Simulation summary

With hybrid DFT (HSE06), we obtain for cubic ordered NbVRuAl0.75Ga0.25 (space group P-43m, #215) (lattice fixed to that of Nb4Mn4Ru4Al3Ga) a maximum local spin moment of 2.431 Bohr magnetons.

Calculations on tetragonal Ti2MnIr2NiAl2 (space group P-4m2, #115) with PBEsol+SOC yield a D(E) averaged from about 0.2 eV below to about 0.2 eV above E_F of 0.438 states/eV per atom.

Calculations on orthorhombic SrLaVO4 (space group Cmcm, #63) with DFT (r2SCAN) yield a theoretical density of 6.024 g/cc, an average nearest-neighbor distance ⟨d_NN⟩ of 2.116 angstrom, a unit-cell parameter a of 5.454 angstrom, a unit cell dimension b of 12.62 angstrom, a c-axis lattice parameter of 5.471 angstrom and a shortest interatomic distance involving V of 1.931 angstrom.

Calculations on triclinic C12H10Cl2HgN2O4 (space group P-1, #2) with DFT (LDA) yield a conduction-band effective mass of 5.60 m_e.

With DFT (r2SCAN), we obtain for orthorhombic IrAsTe (space group Pmn21, #31) (remark: doubtful: the gap is so narrow that the bands may be inverted) a conduction-band effective mass of 0.39 m_e.

With DFT (r2SCAN), we obtain for tetragonal Sr3Cu2Fe2O5S2 (space group I4/mmm, #139) ((001) in-plane biaxial strain of +2%) a unit-cell parameter a of 3.991 angstrom, a c-axis lattice parameter of 25.96 angstrom, a theoretical density of 5.186 g/cc, an average nearest-neighbor distance ⟨d_NN⟩ of 2.232 angstrom, a d_min(Cu–first shell) of 2.411 angstrom and a maximum first-shell Cu–neighbour separation r_max of 2.411 angstrom.

Calculations on hexagonal CaLi2Al (space group P63/mmc, #194) with DFT (r2SCAN) yield a D(E) averaged from about 0.2 eV below to about 0.2 eV above E_F of 0.495 states/eV per atom.

With DFT-PBEsol, we obtain for monoclinic Rb2Li2HfTe4 (space group C2/m, #12) a calculated minimum vertical band gap of 0.347 eV.